Within PBEsol, ZrGe$_{3}$O$_{8}$ (P2/m, monoclinic) is found to have a volume of 10.3 Å³ per atom. Ga$_{2}$TeSe (R3m, rhombohedral) was studied in revPBE+D3(BJ), where its volume equals 26.4 Å³ per atom. Within rVV10, WMoO$_{6}$ (Pm, monoclinic) is found to have a volume of 12.9 Å³ per atom. HfZrTi$_{2}$O$_{8}$ (Pm, monoclinic) was studied in r2SCAN, where its volume equals 18.5 Å³ per atom.